{"compound": "low-density non-crystalline InGaZnO4 (mass density 5.24 g/cm³)", "system": "H atom (of a hydroxyl; nearest O at 0.962 and 2.98 Å; its O has Zn at 2.05 Å (which has 4 O), In at 2.16 Å (5 O)) at interstitial H (charge -1; as a hydroxyl; nearest metals Zn at 2.7 Å, In at 2.8 Å, Ga at 2.8 Å, In at 3.0 Å and Zn at 3.1 Å)", "method": "HSE06 on r2SCAN geometries", "remark": "such values missed their lab check, which had only other elements; a learned potential made the glass; metals trap two of the electrons, and in HSE06 such forms are almost never as stable as charge +1; includes a lasting rearrangement of the glass", "quadrupole coupling C_Q of ²H [MHz]": 0.319, "field-gradient asymmetry η": 0.04}